Simulation summary

With r2SCAN, we obtain for hcp Ru(0001) under a thin melt-quenched Ta layer (areal atomic density of layer 26 nm⁻², 2 samples averaged, 101 Å² periodic surface cell) (remark: a learned potential made the layer) a mean Ru–Ta bond distance across the interface between added atoms and substrate of 2.91 angstrom.